Computed values

| crystal | system | functional | remark | result |
|---|---|---|---|---|
| amorphous In-Zn oxide (In:Zn = 1:1) | O atom (bonded to 3 In and 1 Zn at 1.93 to 2.18 Å), defect-free, quenched sample 7 | r²SCAN | such values missed their lab check; a learned potential made the glass; the sign means little, as η is near 1 | ¹⁷O NMR quadrupolar coupling parameter C_Q -1.79 MHz; EFG tensor asymmetry 0.93 |
| a-In–Ga–Zn–O with cation ratio In:Ga:Zn = 10:1:1 | O atom (bonded to 4 In; 3.93 Å from the defect) at an O vacancy with one H 3.1 Å away (charge -1; as H on metal; the missing O was bonded to 4 In; the metals nearest to the vacant site are In at 1.7 Å, In at 1.9 Å, In at 2.2 Å, In at 3.1 Å and In at 3.7 Å) | HSE06 on r2SCAN geometries | such values missed their lab check; a learned potential made the glass; it may ionize in a larger cell; metals trap two of the electrons, and in HSE06 such forms are almost never as stable as charge +1 | ¹⁷O NMR quadrupolar coupling parameter C_Q 1.88 MHz |
| a-In–Ga–Zn–O with cation ratio In:Ga:Zn = 4:1:1 | O atom (bonded to 1 In and 2 Ga; 2.86 Å from the defect) at an O vacancy (charge +2; the missing O was bonded to 2 In and 1 Ga; nearest metals In at 2.5 Å, Ga at 2.6 Å, In at 2.6 Å, In at 3.2 Å and In at 3.5 Å) | HSE06 on r2SCAN geometries | such values missed their lab check; a learned potential made the glass; the sign means little, as η is near 1 | ¹⁷O NMR quadrupolar coupling parameter C_Q 3.25 MHz |
| amorphous In-Ga-Zn oxide (In:Ga:Zn = 3:2:1) | O atom (bonded to 3 In at 2.04 to 2.14 Å), defect-free, quenched sample 8 | r²SCAN | such values missed their lab check; a learned potential made the glass | ¹⁷O NMR quadrupolar coupling parameter C_Q 4.87 MHz; EFG tensor asymmetry 0.53 |
| a-In–Ga–Zn–O with cation ratio In:Ga:Zn = 2:3:1 | O atom (bonded to 1 In and 2 Ga at 1.85 to 2.08 Å), defect-free, quenched sample 3 | HSE06 on r2SCAN geometries | such values missed their lab check; a learned potential made the glass | ¹⁷O NMR quadrupolar coupling parameter C_Q 4.84 MHz |
| amorphous In-Zn oxide (In:Zn = 5:1) | O atom (bonded to 4 In; 3.04 Å from the defect) at an O vacancy (charge 0; the missing O was bonded to 3 In; nearest metals In at 1.8 Å, In at 1.9 Å, In at 2.4 Å, Zn at 3.0 Å and In at 3.8 Å) | r²SCAN | such values missed their lab check; a learned potential made the glass | ¹⁷O NMR quadrupolar coupling parameter C_Q -2.16 MHz; EFG tensor asymmetry 0.73 |
| amorphous In-Ga oxide (In:Ga = 1:5) | O atom (bonded to 1 In and 2 Ga at 1.82 to 2.39 Å), defect-free, quenched sample 5 | HSE06 on r2SCAN geometries | such values missed their lab check; a learned potential made the glass | ¹⁷O NMR quadrupolar coupling parameter C_Q 5.28 MHz |
| amorphous In-Zn oxide (In:Zn = 2:1) | O atom (bonded to 3 In; 2.91 Å from the defect) at an O vacancy with one H 4.4 Å away (charge -1; as H on metal; the missing O was bonded to 2 In and 2 Zn; the metals nearest to the vacant site are In at 1.8 Å, In at 2.0 Å, Zn at 2.2 Å, Zn at 3.2 Å and In at 3.5 Å) | LAK on r2SCAN geometries | such values missed their lab check; a learned potential made the glass; the structure isn't a minimum in HSE06; it may ionize in a larger cell; metals trap two of the electrons, and in HSE06 such forms are almost never as stable as charge +1 | ¹⁷O NMR quadrupolar coupling parameter C_Q 4.50 MHz |
| a-In–Ga–Zn–O with cation ratio In:Ga:Zn = 3:1:2 | O atom (bonded to 3 In; 3.22 Å from the defect) at interstitial H (charge -1; as H on metal; nearest metals Zn at 1.7 Å, In at 1.8 Å, In at 2.8 Å, In at 2.8 Å and Ga at 3.4 Å) | LAK on r2SCAN geometries | such values missed their lab check; a learned potential made the glass; usually not the lowest form at this charge | ¹⁷O NMR quadrupolar coupling parameter C_Q 4.20 MHz |
| amorphous indium-gallium oxide (1:2 In:Ga) | O atom (bonded to 2 In and 2 Ga; 3.25 Å from the defect) at an O vacancy (charge 0; the missing O was bonded to 1 In and 2 Ga; nearest metals In at 1.7 Å, Ga at 1.8 Å, Ga at 2.8 Å, Ga at 3.1 Å and In at 3.3 Å) | r²SCAN | such values missed their lab check; a learned potential made the glass; includes a lasting rearrangement of the glass | ¹⁷O NMR quadrupolar coupling parameter C_Q -2.81 MHz; EFG tensor asymmetry 0.65 |
| amorphous Ga2O3 | O atom (bonded to 3 Ga; 3.85 Å from the defect) at an O vacancy holding two H (charge +2; as one H on metal and a hydroxyl; the missing O was bonded to 3 Ga; nearest metals Ga at 1.9 Å, Ga at 2.3 Å, Ga at 2.5 Å, Ga at 2.7 Å and Ga at 2.9 Å) | LAK on r2SCAN geometries | such values missed their lab check; a learned potential made the glass | ¹⁷O NMR quadrupolar coupling parameter C_Q 3.36 MHz |
| amorphous indium-gallium oxide (2:1 In:Ga) | O atom (bonded to 3 In and 1 Ga at 1.84 to 2.51 Å), defect-free, quenched sample 8 | r²SCAN | such values missed their lab check; a learned potential made the glass | ¹⁷O NMR quadrupolar coupling parameter C_Q -3.19 MHz; EFG tensor asymmetry 0.68 |
| a-In–Ga–Zn–O with cation ratio In:Ga:Zn = 2:1:3 | O atom (bonded to 1 Ga and 3 Zn; 2.52 Å from the defect) at interstitial H (charge -1; as H on metal; nearest metals Zn at 1.7 Å, In at 1.8 Å, Zn at 2.7 Å, Zn at 2.8 Å and Zn at 3.0 Å) | LAK on r2SCAN geometries | such values missed their lab check; a learned potential made the glass; usually not the lowest form at this charge; includes a lasting rearrangement of the glass; the sign means little, as η is near 1 | ¹⁷O NMR quadrupolar coupling parameter C_Q 1.98 MHz |
| amorphous In-Ga-Zn oxide (In:Ga:Zn = 1:3:6) | O atom (bonded to 1 Ga and 2 Zn; to 1 Ga and 3 Zn without the defect; 3.02 Å from the defect) at an O vacancy holding one H (charge +1; as H on metal; the missing O was bonded to 4 Zn; nearest metals Zn at 2.0 Å, Zn at 2.0 Å, Zn at 2.9 Å, Zn at 2.9 Å and Zn at 3.3 Å) | LAK on r2SCAN geometries | such values missed their lab check; a learned potential made the glass | ¹⁷O NMR quadrupolar coupling parameter C_Q 3.16 MHz |
| amorphous In-Ga-Zn oxide (In:Ga:Zn = 1:3:2) | O atom (bonded to 1 In and 2 Ga; 3.99 Å from the defect) at an O vacancy holding two H (charge +2; as one H on metal and a hydroxyl; the missing O was bonded to 2 Ga and 2 Zn; nearest metals Zn at 1.5 Å, Ga at 1.9 Å, Zn at 2.2 Å, Ga at 2.3 Å and Ga at 3.3 Å) | LAK on r2SCAN geometries | such values missed their lab check; a learned potential made the glass | ¹⁷O NMR quadrupolar coupling parameter C_Q 5.05 MHz |
| a-In–Ga–Zn–O with cation ratio In:Ga:Zn = 5:1:6 | O atom (bonded to 2 In and 1 Zn; 2.72 Å from the defect) at an O vacancy holding one H (charge +1; as H on metal; the missing O was bonded to 2 In and 2 Zn; nearest metals Zn at 1.7 Å, In at 2.0 Å, In at 2.6 Å, Zn at 2.8 Å and Zn at 3.0 Å) | LAK on r2SCAN geometries | such values missed their lab check; a learned potential made the glass | ¹⁷O NMR quadrupolar coupling parameter C_Q 4.08 MHz |
| amorphous indium-zinc oxide (1:5 In:Zn) | O atom (of a hydroxyl; neighbours Zn at 2.07 Å (which has 4 O), In at 2.15 Å (5 O), In at 2.35 Å (6 O); H at 0.995 Å; 0.99 Å from the defect) at an O vacancy holding two H (charge +2; as one H on metal and a hydroxyl; the missing O was bonded to 2 In and 2 Zn; nearest metals Zn at 1.8 Å, In at 2.4 Å, In at 2.4 Å, Zn at 2.8 Å and Zn at 3.6 Å) | LAK on r2SCAN geometries | such values missed their lab check; a learned potential made the glass | ¹⁷O NMR quadrupolar coupling parameter C_Q -4.88 MHz; EFG tensor asymmetry 0.61 |
| amorphous In-Ga-Zn oxide (In:Ga:Zn = 1:2:1) | O atom (bonded to 2 Ga and 2 Zn at 1.89 to 2.18 Å), defect-free, quenched sample 8 | r²SCAN | such values missed their lab check; a learned potential made the glass | ¹⁷O NMR quadrupolar coupling parameter C_Q 2.82 MHz; EFG tensor asymmetry 0.65 |
| amorphous indium-gallium oxide (3:1 In:Ga) | O atom (bonded to 4 In; 3.97 Å from the defect) at interstitial H (charge +1; as a hydroxyl; nearest metals Ga at 2.5 Å, In at 2.5 Å, Ga at 2.7 Å, In at 2.7 Å and Ga at 3.0 Å) | HSE06 on r2SCAN geometries | such values missed their lab check; a learned potential made the glass; includes a lasting rearrangement of the glass | ¹⁷O NMR quadrupolar coupling parameter C_Q 2.51 MHz |
| amorphous InGaZnO4 of low density (4.75 g/cm³) | O atom (bonded to 2 Ga and 1 Zn; 3.61 Å from the defect) at an O vacancy with one H 4.3 Å away (charge +1; as H on metal; the missing O was bonded to 2 In and 1 Ga; the metals nearest to the vacant site are Ga at 1.9 Å, In at 2.4 Å, In at 2.9 Å, Zn at 3.3 Å and Zn at 4.0 Å) | HSE06 on r2SCAN geometries | such values missed their lab check; a learned potential made the glass | ¹⁷O NMR quadrupolar coupling parameter C_Q 5.60 MHz |
| amorphous gallium-zinc oxide (2:1 Ga:Zn) | O atom (bonded to 1 Ga and 3 Zn; 3.06 Å from the defect) at interstitial H (charge -1; as H on metal; nearest metals Zn at 1.7 Å, Ga at 1.7 Å, Ga at 2.8 Å, Ga at 3.0 Å and Ga at 3.4 Å) | HSE06 on r2SCAN geometries | such values missed their lab check; a learned potential made the glass; usually not the lowest form at this charge | ¹⁷O NMR quadrupolar coupling parameter C_Q 2.06 MHz |
| amorphous indium-zinc oxide (1:2 In:Zn) | O atom (bonded to 3 In and 1 Zn; 3.90 Å from the defect) at interstitial H (charge +1; as a hydroxyl; nearest metals Zn at 2.4 Å, Zn at 2.4 Å, Zn at 2.5 Å, Zn at 2.6 Å and In at 2.8 Å) | HSE06 on r2SCAN geometries | such values missed their lab check; a learned potential made the glass | ¹⁷O NMR quadrupolar coupling parameter C_Q -1.97 MHz |
| amorphous gallium-zinc oxide (5:1 Ga:Zn) | O atom (bonded to 3 Ga; 3.38 Å from the defect) at interstitial H (charge -1; as a hydroxyl; nearest metals Ga at 2.4 Å, Ga at 2.5 Å, Ga at 2.6 Å, Ga at 2.6 Å and Ga at 2.9 Å) | LAK on r2SCAN geometries | such values missed their lab check; a learned potential made the glass; metals trap two of the electrons; includes a lasting rearrangement of the glass | ¹⁷O NMR quadrupolar coupling parameter C_Q 4.87 MHz |
| amorphous In-Ga-Zn oxide (In:Ga:Zn = 3:1:1) | O atom (bonded to 2 In and 1 Ga at 1.83 to 2.12 Å), defect-free, quenched sample 5 | HSE06 on r2SCAN geometries | such values missed their lab check; a learned potential made the glass | ¹⁷O NMR quadrupolar coupling parameter C_Q 2.96 MHz |
| amorphous In-Ga-Zn oxide (In:Ga:Zn = 1:4:1) | O atom (bonded to 2 Ga and 1 Zn; 3.47 Å from the defect) at an O vacancy holding one H (charge +1; as H on metal; the missing O was bonded to 1 In, 1 Ga and 1 Zn; nearest metals Ga at 1.9 Å, In at 2.1 Å, Zn at 2.2 Å, Ga at 3.5 Å and Zn at 3.6 Å) | LAK on r2SCAN geometries | such values missed their lab check; a learned potential made the glass | ¹⁷O NMR quadrupolar coupling parameter C_Q 4.69 MHz |
| amorphous In-Ga-Zn oxide (In:Ga:Zn = 2:1:2) | O atom (bonded to 1 In and 2 Ga; 2.64 Å from the defect) at an O vacancy (charge +2; the missing O was bonded to 2 In, 1 Ga and 1 Zn; nearest metals Ga at 1.6 Å, Zn at 1.9 Å, In at 2.5 Å, In at 2.7 Å and In at 3.3 Å) | HSE06 on r2SCAN geometries | such values missed their lab check; a learned potential made the glass; includes a lasting rearrangement of the glass | ¹⁷O NMR quadrupolar coupling parameter C_Q 6.78 MHz |
| amorphous Ga-Zn oxide (Ga:Zn = 1:2) | O atom (bonded to 4 Zn; 3.39 Å from the defect) at an O vacancy (charge 0; the missing O was bonded to 1 Ga and 2 Zn; nearest metals Zn at 1.6 Å, Zn at 1.6 Å, Ga at 1.6 Å, Zn at 3.3 Å and Zn at 3.4 Å) | HSE06 on r2SCAN geometries | such values missed their lab check; a learned potential made the glass | ¹⁷O NMR quadrupolar coupling parameter C_Q 1.66 MHz |
| amorphous indium-gallium oxide (1:1 In:Ga) | O atom (bonded to 2 In and 1 Ga; 3.98 Å from the defect) at an O vacancy holding one H (charge -1; as H on metal; the missing O was bonded to 1 In and 2 Ga; nearest metals Ga at 1.6 Å, Ga at 1.6 Å, In at 2.3 Å, In at 3.4 Å and Ga at 3.6 Å) | r²SCAN | such values missed their lab check; a learned potential made the glass; metals trap two of the electrons, and in HSE06 such forms are almost never as stable as charge +1 | ¹⁷O NMR quadrupolar coupling parameter C_Q 5.85 MHz; EFG tensor asymmetry 0.38 |
| amorphous gallium-zinc oxide (1:5 Ga:Zn) | O atom (bonded to 3 Zn; to 4 Zn without the defect; 3.74 Å from the defect) at interstitial H (charge -1; as a hydroxyl; nearest metals Zn at 2.3 Å, Zn at 2.3 Å, Ga at 2.4 Å, Zn at 2.4 Å and Zn at 2.6 Å) | LAK on r2SCAN geometries | such values missed their lab check; a learned potential made the glass; it may ionize in a larger cell; metals trap two of the electrons, and in HSE06 such forms are almost never as stable as charge +1 | ¹⁷O NMR quadrupolar coupling parameter C_Q 1.96 MHz |
| amorphous In-Ga-Zn oxide (In:Ga:Zn = 5:1:3) | O atom (bonded to 1 Ga and 3 Zn; 2.92 Å from the defect) at interstitial H (charge -1; as H on metal; nearest metals Zn at 1.7 Å, Zn at 1.9 Å, In at 2.3 Å, Ga at 2.4 Å and Zn at 3.1 Å) | r²SCAN | such values missed their lab check; a learned potential made the glass; usually not the lowest form at this charge; the sign means little, as η is near 1 | ¹⁷O NMR quadrupolar coupling parameter C_Q 1.52 MHz; EFG tensor asymmetry 0.97 |